DFT results

- Ba2YAg5S6 (C2/m), neutral S monovacancy (V_S), 4i, frac. coords. 0.16 0 0.1, μ_S at the S-rich limit: DFT-r2SCAN unrelaxed formation energy 2.85 eV, change of net moment 0.0 μB
- ScInF4 (C2/c), In monovacancy (V_In): r2SCAN with HSE06 band edges unpaired electrons (charge +1) 0.00, unpaired electrons (charge 0) 1, unpaired electrons (charge -1) 0.00
- CaAu2F12 (P-4m2): r2SCAN+rVV10 nearest neighbours (Au–F) 1.89 Å, nearest neighbours (Ca–F) 2.48 Å
- stannite Cu2CdSiTe4 (I-42m), (101) surface, ending in half a plane of Cd over Te: r2SCAN+rVV10 outer atoms move out from slab middle (Cd) -1.63 Å